crystal; space group; case; functional; migration barrier [eV]
diamond cubic Si; Fd-3m; Mg migration by the interstitial mechanism, path: the lowest for long-range travel, charge +2; DFT-HSE06; 1.08